Calculated properties

* the reaction SiI* + H* → HI* + Si* on Si-terminated tetragonal MoSi2(112) precovered with 7.3 Si per nm², 1.24 nm² cell: harmonic transition-state theory on optB88-vdW//rev-vdW-DF2 (remark: the same calculation in rev-vdW-DF2 missed its lab check on clean surfaces' barriers; an adsorbed state may be short-lived; the surface itself rearranges; the layer rearranges into a lower form than its reference; the search may have missed a lower arrangement of the layer; only an estimate, as no saddle converged) base-10 logarithm of the per-site reverse rate constant in s⁻¹ at 300 °C and unit coverages 0.9
* AlClI* → AlI* + Cl* on the Al-terminated Al3Ta(110) surface: harmonic transition-state theory on RPBE//rev-vdW-DF2 (remark: the surface itself rearranges) base-10 logarithm of the per-site reverse rate constant in s⁻¹ at 300 °C and unit coverages 12.2
* surface reaction SiF2I(ads) → SiF2(ads) + I(ads) on C49-TiSi2(021) with Si termination (lattice parameters a < c < b): harmonic transition-state theory on r2SCAN+rVV10//rev-vdW-DF2 (remark: the same calculation in rev-vdW-DF2 missed its lab check on barriers; the surface itself rearranges; an earlier saddle may be higher) base-10 logarithm of the per-site reverse rate constant in s⁻¹ at 300 °C and unit coverages 4.6
* the reaction cyclo[CCHCHCHCH]* → cyclo[CCCHCHCH]* + H* on Si-terminated TaSi2(10-12): harmonic transition-state theory on r2SCAN+rVV10//rev-vdW-DF2 (remark: the same calculation in rev-vdW-DF2 missed its lab check on barriers; the surface itself rearranges) base-10 logarithm of the per-site reverse rate constant in s⁻¹ at 300 °C and unit coverages 1.8